First-principles data

Q: What does LAK on r2SCAN geometries give for an O atom (bonded to 3 In and 1 Zn at 2.02 to 2.64 Å) in amorphous InGaZnO4 of low density (5.24 g/cm³) (defect-free, quenched sample 3) (remark: such values missed their lab check; a learned potential made the glass)?
A: The ¹⁷O quadrupole coupling C_Q (eQV_zz/h) is 2.44 MHz.